Calculated properties

## PdAu₆In₂ (C2/m, no. 12), (0 1 0) slab, 4.1 Å thick
DFT-r2SCAN results
remark: doubtful: the cells may differ in a second way, such as a distortion that only some of them made, so their differences needn't come from the stated change
work function Φ: 4.50 eV

## Ta₂Nb₄Si₅ (C2/c, no. 15)
SG4 results
N(E) within ~0.4 eV of EF: 0.509 states/eV per atom

## CsCo₂P₂ (I4/mmm, no. 139)
DFT-PBEsol results
E_form: -0.65 eV per atom

## Sr3Ga2As4 (C2/c), neutral Ga vacancy, 36-atom cell
DFT-r2SCAN results
net magnetic moment of the simulation cell (spin only): 1 Bohr magnetons
largest atomic spin magnetic moment: 0.307 Bohr magnetons